First-principles data

[harmonic transition-state theory on optB88-vdW//rev-vdW-DF2] the reaction Ni(CH2CHCH2)2* → Ni(CH2CHCH2)* + CH2CHCH2* on Al/Ni-terminated NiAl(110) precovered with 5.3 C2H5 per nm², 0.94 nm² cell (remark: the same calculation in rev-vdW-DF2 missed its lab check on clean surfaces' barriers; the layer has a lower arrangement that the search missed; the layer rearranges into a higher form than its reference, and a lower one may exist; may be too fast, as any rise to the separated fragments isn't counted): log10 k_fwd (s⁻¹) at 200 °C = -5.8, log10 k_fwd (s⁻¹) at 300 °C = -2.7, log10 k_fwd (s⁻¹) at 400 °C = -0.5, log10 of the reactive sticking coefficient at 300 °C, neglecting site blocking by the layer = -14.6